{"formula": "LiTlReCl6", "sg": "P-31c", "xc": "r²SCAN+rVV10", "E(VB) − E(VB−1) in the spin channel of the valence-band maximum [eV]": 0.00}
{"formula": "Ir5Ce", "sg": "P6/mmm", "xc": "r2SCAN meta-GGA", "intensity reflection coefficient at 450 nm [%]": 63, "intensity reflection coefficient at 550 nm [%]": 66, "intensity reflection coefficient at 633 nm [%]": 71, "intensity reflection coefficient at 650 nm [%]": 72}
{"formula": "Ba2PdPt4Ge3", "sg": "P-4m2", "xc": "r2SCAN meta-GGA", "orbital-resolved DOS at EF for Ba 5d (eV⁻¹ per Ba atom)": 0.38, "orbital-resolved DOS at EF for Pd 4d (eV⁻¹ per Pd atom)": 0.47, "orbital-resolved DOS at EF for Pt 5d (eV⁻¹ per Pt atom)": 0.37, "orbital-resolved DOS at EF for Ge 4s (eV⁻¹ per Ge atom)": 0.063, "orbital-resolved DOS at EF for Ge 4p (eV⁻¹ per Ge atom)": 0.55}
{"formula": "In2GaTe4", "sg": "I-42m", "xc": "r²SCAN+rVV10", "unscreened Drude plasma frequency ħω_p [eV]": 3.04, "lowest of the three principal unscreened plasma energies [eV]": 2.12, "position of the lowest plasmon resonance [eV]": 14.41, "interband threshold energy Eib [eV]": 0.58, "solar absorptance of an opaque sample [%]": 69, "daylight transmittance of a 10 nm film [%]": 50}
{"formula": "magnetoplumbite-type lead hexaaluminate", "xc": "r2SCAN meta-GGA", "calculated density [g/cm^3]": 4.68, "experiment": "density 4590 kg/m³, or 4.59 g/cm³"}
{"formula": "GaHfRu2", "sg": "P4/mmm", "xc": "r2SCAN meta-GGA", "interband contribution to ε2 at 0.5 eV": 28, "interband contribution to ε2 at 0.75 eV": 15, "interband contribution to ε2 at 1 eV": 4.8, "interband contribution to ε2 at 1.25 eV": 5.9, "interband contribution to ε2 at 1.5 eV": 9.4, "interband contribution to ε2 at 2 eV": 16}
{"formula": "LiNa2As", "sg": "P6_3/mmc", "xc": "HSE06 hybrid DFT", "theoretical smallest direct gap [eV]": 1.14, "theoretical Eg^SOC [eV]": 1.07}
{"formula": "CdPbSrO2Br2", "sg": "Cm", "xc": "r2SCAN meta-GGA", "per-atom electron population of the occupied Pb(6s) states": 1.8, "barycentre of the filled part of the Pb 6s band referenced to the valence band edge Ev [eV]": -5.64, "per-atom electron population of the occupied Pb(6p) states": 1.1, "barycentre of the filled part of the Pb 6p band referenced to the valence band edge Ev [eV]": -2.37, "per-atom electron population of the occupied Cd(4d) states": 9.9, "barycentre of the filled part of the Cd 4d band referenced to the valence band edge Ev [eV]": -7.29}
{"formula": "GaIn", "sg": "P2_1/m", "xc": "r2SCAN meta-GGA", "real part ε1 of the complex permittivity for 633 nm light": -39, "imaginary part of the dielectric function at 633 nm": 27}
{"formula": "Sn2Sr3Ge2", "sg": "Immm", "xc": "r2SCAN meta-GGA", "electronic density of states N(EF) with SO coupling [per eV per atom]": 0.43}
{"formula": "MnEu2SbO7", "sg": "Imma", "xc": "r²SCAN+U", "net magnetic moment μ [μB per atom]": 1.5}
{"formula": "PdIrMo2", "sg": "Pmm2", "xc": "r2SCAN meta-GGA", "mean atomic volume [A^3/atom]": 15}
{"formula": "PtNiFe", "sg": "Cc", "xc": "r2SCAN meta-GGA", "formation energy per atom [eV per atom]": -0.2}
{"formula": "AgBi2S3Cl", "sg": "P21/m", "xc": "r²SCAN shifted to the HSE06 gap with spin–orbit coupling", "refractive index at 589 nm at 48° to the c axis": 3.68, "index of refraction along b at a wavelength of 589 nm": 4.61, "refractive index at 589 nm in a direction 35° from the a axis": 4.63}
{"formula": "Na2Co(CO3)2", "sg": "P-1", "xc": "r²SCAN+U", "mean atomic volume [A^3/atom]": 10}
{"formula": "C11H9Cl2N3O", "sg": "P-1", "xc": "r²SCAN+rVV10", "me* [m_e]": 14.00}